Relaxed structures from a DFT study of the etch step (*Ge)(*GeH)2GeBr + HF(g) → (*Ge)(*GeH)GeBrF + *GeH2 (HF breaking the Ge-Ge chain bond) on Ge(110), with one H on each top Ge atom

They can include metastable forms, forms that only their symmetry keeps from distorting, and reference structures, such as a clean host or a free molecule. Many lattices were held, and may come from another functional. Learned potentials proposed many of the starting structures, and made any amorphous part.

A slab (1 Br, 1 F, 60 Ge and 24 H atoms), relaxed in r2SCAN+rVV10 with the first 24 atoms held:
86
Lattice="11.9997 0 0 0 11.3135 0 0 0 25" pbc="T T F"
H 2 0.518 6
H 6 0.518 6
H 10 0.518 6
H 0 3.724 6
H 4 3.724 6
H 8 3.724 6
H 2 6.175 6
H 6 6.175 6
H 10 6.175 6
H 0 9.381 6
H 4 9.381 6
H 8 9.381 6
Ge 2 1.414 7.253
Ge 6 1.414 7.253
Ge 10 1.414 7.253
Ge 0 2.828 7.253
Ge 4 2.828 7.253
Ge 8 2.828 7.253
Ge 2 7.071 7.253
Ge 6 7.071 7.253
Ge 10 7.071 7.253
Ge 0 8.485 7.253
Ge 4 8.485 7.253
Ge 8 8.485 7.253
Ge 2.002 0.001 9.238
Ge 9.999 0 9.238
Ge 0.001 4.244 9.241
Ge 4.003 4.242 9.238
Ge 7.998 4.242 9.238
Ge 2.003 5.658 9.238
Ge 6 5.659 9.241
Ge 9.999 5.657 9.237
Ge 0.001 9.902 9.238
Ge 4 9.9 9.24
Ge 8.002 9.898 9.241
Ge 6.002 11.311 9.237
Ge 2.003 1.407 11.238
Ge 6 1.409 11.238
Ge 10 1.408 11.239
Ge 0.002 2.822 11.234
Ge 4.001 2.829 11.238
Ge 8 2.829 11.237
Ge 2.001 7.074 11.233
Ge 6.001 7.073 11.24
Ge 10.005 7.075 11.23
Ge 0.003 8.492 11.234
Ge 4.001 8.493 11.243
Ge 8.001 8.491 11.245
Ge 0.005 4.228 13.231
Ge 3.998 4.254 13.225
Ge 8.003 4.271 13.213
Ge 1.992 5.657 13.225
Ge 10.019 5.658 13.221
Ge 0.004 9.889 13.242
Ge 2.001 11.31 13.238
Ge 6.001 11.298 13.238
Ge 10.003 11.305 13.237
Ge 5.995 5.676 13.25
Ge 3.995 9.889 13.257
Ge 8.006 9.887 13.26
Ge 2.003 1.416 15.22
Ge 10.017 1.411 15.22
Ge 5.988 1.505 15.16
Ge 0.008 2.81 15.219
Ge 8.038 2.821 15.172
Ge 3.962 2.851 15.216
Ge 1.999 7.063 15.212
Ge 6 7.088 15.245
Ge 10.007 7.064 15.205
Ge 0.003 8.455 15.218
Ge 3.988 8.458 15.236
Ge 8.016 8.454 15.237
H 8.057 3.725 16.439
H 2.017 0.523 16.482
H 9.982 0.526 16.488
H 0.002 3.715 16.475
H 3.978 3.735 16.471
H 1.991 6.149 16.461
H 10.017 6.142 16.45
H 5.998 6.162 16.484
H 8.077 9.348 16.493
H 3.933 9.355 16.49
H 11.997 9.36 16.474
Br 6.021 0.229 17.139
H 6.82 3.718 17.607
F 6.077 3.923 18.129

A slab (1 Br, 1 F, 60 Ge and 24 H atoms), relaxed in r2SCAN+rVV10 with the first 24 atoms held:
86
Lattice="11.9997 0 0 0 11.3135 0 0 0 25" pbc="T T F"
H 2 0.518 6
H 6 0.518 6
H 10 0.518 6
H 0 3.724 6
H 4 3.724 6
H 8 3.724 6
H 2 6.175 6
H 6 6.175 6
H 10 6.175 6
H 0 9.381 6
H 4 9.381 6
H 8 9.381 6
Ge 2 1.414 7.253
Ge 6 1.414 7.253
Ge 10 1.414 7.253
Ge 0 2.828 7.253
Ge 4 2.828 7.253
Ge 8 2.828 7.253
Ge 2 7.071 7.253
Ge 6 7.071 7.253
Ge 10 7.071 7.253
Ge 0 8.485 7.253
Ge 4 8.485 7.253
Ge 8 8.485 7.253
Ge 2.001 0 9.237
Ge 9.997 -0.001 9.236
Ge -0.001 4.242 9.238
Ge 4 4.242 9.239
Ge 7.994 4.242 9.239
Ge 2 5.657 9.237
Ge 5.997 5.66 9.242
Ge 9.997 5.655 9.236
Ge -0.001 9.903 9.237
Ge 3.999 9.897 9.242
Ge 7.999 9.898 9.242
Ge 5.999 11.31 9.237
Ge 2.004 1.406 11.238
Ge 5.999 1.407 11.24
Ge 9.999 1.407 11.236
Ge 0.002 2.821 11.232
Ge 4.001 2.829 11.237
Ge 7.999 2.826 11.236
Ge 1.999 7.074 11.23
Ge 6 7.073 11.241
Ge 10.003 7.072 11.228
Ge 0.001 8.49 11.232
Ge 4.001 8.492 11.247
Ge 8.001 8.491 11.245
Ge 0.002 4.228 13.228
Ge 3.996 4.255 13.224
Ge 8.003 4.268 13.213
Ge 1.99 5.658 13.222
Ge 5.995 5.674 13.247
Ge 10.016 5.658 13.22
Ge 0.003 9.888 13.24
Ge 2.001 11.308 13.238
Ge 6 11.293 13.24
Ge 10.003 11.305 13.232
Ge 3.993 9.885 13.264
Ge 8.008 9.886 13.261
Ge 2 1.416 15.219
Ge 10.017 1.41 15.215
Ge 5.99 1.506 15.156
Ge 0.007 2.812 15.216
Ge 3.961 2.848 15.212
Ge 8.038 2.82 15.172
Ge 1.995 7.062 15.211
Ge 6 7.083 15.243
Ge 10.005 7.064 15.206
Ge 0.001 8.455 15.216
Ge 3.987 8.452 15.242
Ge 8.012 8.452 15.238
H 8.052 3.713 16.447
H 2.011 0.521 16.48
H 9.985 0.522 16.481
H 0 3.717 16.471
H 3.984 3.731 16.469
H 1.98 6.142 16.456
H 10.02 6.142 16.452
H 6 6.156 16.481
H 3.942 9.35 16.498
H 8.064 9.346 16.495
H 0 9.361 16.471
Br 6.029 0.262 17.157
H 6.776 3.761 17.629
F 6.07 4.07 18.149

A slab (1 Br, 1 F, 60 Ge and 24 H atoms), relaxed in r2SCAN+rVV10 with the first 24 atoms held:
86
Lattice="11.9997 0 0 0 11.3135 0 0 0 25" pbc="T T F"
H 2 0.518 6
H 6 0.518 6
H 10 0.518 6
H 0 3.724 6
H 4 3.724 6
H 8 3.724 6
H 2 6.175 6
H 6 6.175 6
H 10 6.175 6
H 0 9.381 6
H 4 9.381 6
H 8 9.381 6
Ge 2 1.414 7.253
Ge 6 1.414 7.253
Ge 10 1.414 7.253
Ge 0 2.828 7.253
Ge 4 2.828 7.253
Ge 8 2.828 7.253
Ge 2 7.071 7.253
Ge 6 7.071 7.253
Ge 10 7.071 7.253
Ge 0 8.485 7.253
Ge 4 8.485 7.253
Ge 8 8.485 7.253
Ge 9.998 -0.001 9.236
Ge -0.001 4.241 9.239
Ge 4 4.241 9.239
Ge 7.997 4.242 9.239
Ge 1.999 5.657 9.237
Ge 5.998 5.658 9.241
Ge 9.999 5.657 9.237
Ge 4 9.897 9.241
Ge 8.001 9.897 9.242
Ge 11.998 9.902 9.238
Ge 2.001 11.311 9.236
Ge 6.001 11.309 9.236
Ge 2.003 1.405 11.236
Ge 6.001 1.408 11.239
Ge 10 1.406 11.237
Ge 0.002 2.821 11.233
Ge 4 2.825 11.234
Ge 8.002 2.826 11.234
Ge 1.996 7.074 11.23
Ge 5.999 7.071 11.24
Ge 10.003 7.073 11.231
Ge -0.001 8.493 11.236
Ge 3.999 8.489 11.245
Ge 7.999 8.489 11.244
Ge 10.001 0 13.241
Ge 0.002 4.227 13.231
Ge 3.995 4.256 13.215
Ge 8.005 4.255 13.215
Ge 1.988 5.657 13.22
Ge 6.001 5.665 13.24
Ge 10.013 5.655 13.22
Ge -0.001 9.895 13.243
Ge 1.999 11.312 13.239
Ge 6 11.28 13.233
Ge 3.988 9.882 13.262
Ge 8.011 9.882 13.26
Ge 6 1.528 15.117
Ge 1.998 1.421 15.22
Ge 10.001 1.425 15.221
Ge 0.002 2.814 15.222
Ge 3.961 2.851 15.203
Ge 8.037 2.853 15.205
Ge 1.992 7.06 15.21
Ge 6 7.077 15.234
Ge 10.009 7.058 15.209
Ge 3.987 8.446 15.238
Ge 8.014 8.444 15.236
Ge 0 8.457 15.216
H 2.015 0.525 16.481
H 9.981 0.528 16.482
H 0.002 3.722 16.475
H 3.997 3.735 16.459
H 7.999 3.74 16.46
H 1.975 6.14 16.455
H 5.999 6.149 16.472
H 10.024 6.138 16.455
H 3.947 9.343 16.496
H 8.054 9.34 16.494
H -0.001 9.359 16.474
Br 6.005 0.259 17.154
H 5.995 2.337 18.161
F 5.988 3.26 18.321

A slab (1 Br, 1 F, 60 Ge and 24 H atoms), relaxed in r2SCAN+rVV10 with the first 24 atoms held:
86
Lattice="11.9997 0 0 0 11.3135 0 0 0 25" pbc="T T F"
H 2 0.518 6
H 6 0.518 6
H 10 0.518 6
H 0 3.724 6
H 4 3.724 6
H 8 3.724 6
H 2 6.175 6
H 6 6.175 6
H 10 6.175 6
H 0 9.381 6
H 4 9.381 6
H 8 9.381 6
Ge 2 1.414 7.253
Ge 6 1.414 7.253
Ge 10 1.414 7.253
Ge 0 2.828 7.253
Ge 4 2.828 7.253
Ge 8 2.828 7.253
Ge 2 7.071 7.253
Ge 6 7.071 7.253
Ge 10 7.071 7.253
Ge 0 8.485 7.253
Ge 4 8.485 7.253
Ge 8 8.485 7.253
Ge 2.011 0.007 9.23
Ge 7.987 4.232 9.235
Ge 11.992 4.236 9.232
Ge 1.996 5.642 9.228
Ge 5.996 5.659 9.238
Ge 9.993 5.654 9.235
Ge 0.017 9.917 9.224
Ge 4.005 9.907 9.237
Ge 7.993 9.906 9.24
Ge 9.998 11.305 9.231
Ge 6.005 0.016 9.284
Ge 4.005 4.231 9.251
Ge 1.999 1.394 11.243
Ge 9.989 1.391 11.231
Ge 8.003 2.826 11.235
Ge 11.989 2.8 11.209
Ge 1.996 7.051 11.22
Ge 5.984 7.086 11.223
Ge 10.024 7.144 11.175
Ge 0.026 8.522 11.219
Ge 3.974 8.48 11.216
Ge 7.987 8.507 11.243
Ge 4 2.808 11.257
Ge 5.992 1.392 11.357
Ge 8.11 4.402 13.089
Ge 11.996 4.244 13.164
Ge 2.015 5.597 13.191
Ge 6.027 5.662 13.201
Ge 10.087 5.771 13.154
Ge 1.976 0.001 13.258
Ge 9.972 0.003 13.251
Ge 4.049 4.207 13.256
Ge 3.917 9.806 13.265
Ge 7.988 9.87 13.289
Ge 11.979 9.898 13.25
Ge 5.922 11.19 13.366
H 6.848 2.26 14.516
Ge 8.118 3.007 15.025
Ge 1.928 1.462 15.217
Ge 9.982 1.482 15.193
Ge 11.965 2.872 15.158
Ge 1.941 6.965 15.18
Ge 5.995 7.029 15.207
Ge 10.007 7.077 15.211
Ge 3.936 8.314 15.204
Ge 0.01 8.448 15.217
Ge 3.947 2.841 15.304
Ge 7.987 8.428 15.253
Ge 5.597 1.029 15.592
H 7.74 3.728 16.321
H 11.974 3.787 16.407
H 1.898 6.05 16.428
H 6.005 6.091 16.438
H 10.032 6.087 16.402
H 1.8 0.57 16.467
H 9.923 0.661 16.496
F 7.136 1.016 16.499
H 3.908 3.753 16.545
H 3.871 9.155 16.484
H 0.072 9.342 16.479
H 7.981 9.338 16.503
Br 4.573 0.042 17.5

A slab (1 Br, 1 F, 60 Ge and 24 H atoms), relaxed in r2SCAN+rVV10 with the first 24 atoms held:
86
Lattice="11.9997 0 0 0 11.3135 0 0 0 25" pbc="T T F"
H 2 0.518 6
H 6 0.518 6
H 10 0.518 6
H 0 3.724 6
H 4 3.724 6
H 8 3.724 6
H 2 6.175 6
H 6 6.175 6
H 10 6.175 6
H 0 9.381 6
H 4 9.381 6
H 8 9.381 6
Ge 2 1.414 7.253
Ge 6 1.414 7.253
Ge 10 1.414 7.253
Ge 0 2.828 7.253
Ge 4 2.828 7.253
Ge 8 2.828 7.253
Ge 2 7.071 7.253
Ge 6 7.071 7.253
Ge 10 7.071 7.253
Ge 0 8.485 7.253
Ge 4 8.485 7.253
Ge 8 8.485 7.253
Ge 2.007 0.003 9.232
Ge 10 0.005 9.244
Ge 4.003 4.248 9.238
Ge 11.988 4.23 9.234
Ge 1.982 5.638 9.221
Ge 6.01 5.655 9.237
Ge 9.997 5.656 9.242
Ge 0.006 9.91 9.233
Ge 4.005 9.901 9.232
Ge 8.006 9.903 9.239
Ge 6.007 0.004 9.251
Ge 7.997 4.227 9.263
Ge 2.006 1.417 11.226
Ge 4.003 2.833 11.236
Ge 11.994 2.822 11.232
Ge 1.978 7.042 11.208
Ge 6.022 7.075 11.226
Ge 10.026 7.098 11.222
Ge 3.978 8.422 11.173
Ge 0.011 8.522 11.241
Ge 8.019 8.504 11.243
Ge 5.988 1.406 11.274
Ge 9.999 1.403 11.253
Ge 8.007 2.822 11.292
Ge 2.016 0.008 13.218
Ge 0.009 4.235 13.218
Ge 4.053 4.263 13.218
Ge 2.002 5.625 13.2
Ge 6.042 5.686 13.233
Ge 10.04 5.712 13.223
Ge 3.899 9.76 13.183
Ge 11.985 9.958 13.24
Ge 5.898 11.125 13.163
Ge 9.97 0.065 13.301
Ge 8.046 4.29 13.262
Ge 8.005 9.896 13.264
Ge 2.115 1.443 15.189
Ge 0.128 2.821 15.195
Ge 4.112 2.865 15.224
Ge 1.948 7.016 15.178
Ge 6.006 7.083 15.227
Ge 10.032 7.158 15.209
Ge 3.943 8.368 15.192
Ge 0.033 8.517 15.191
Ge 7.997 8.487 15.248
Ge 5.689 0.993 15.289
Ge 10.085 1.518 15.283
Ge 8.517 3.363 15.467
F 7.433 0.901 15.651
H 9.343 4.49 16.109
H 2.073 0.547 16.447
H 7.275 3.235 16.354
H 0.174 3.753 16.432
H 1.9 6.109 16.432
H 3.84 9.274 16.427
H 10.084 0.618 16.537
H 4.141 3.692 16.521
H 6.013 6.149 16.462
H 10.116 6.316 16.502
H 0.092 9.393 16.466
H 7.993 9.4 16.494
Br 5.106 0.081 17.369
